DFT results

surface of amorphous HfO<sub>2</sub>, initially bare, where 5.0 O per nm² are each replaced by 2 F, recoil ejection of HfF5 from the surface, outward kick normal to the surface on all of HfF<sub>5</sub> including shared ligands, 1 Hf-F and 4 F-Hf bonds to the surface, Hf 1.87 Å below the highest atom, A = 1.19 nm², T = 0 K / r2SCAN+rVV10 on r2SCAN geometries (remark: not checked against measurements; a learned potential made the glass) / E<sub>removal</sub> (neutral HfF<sub>5</sub> to infinite separation, unrelaxed) 13.48 eV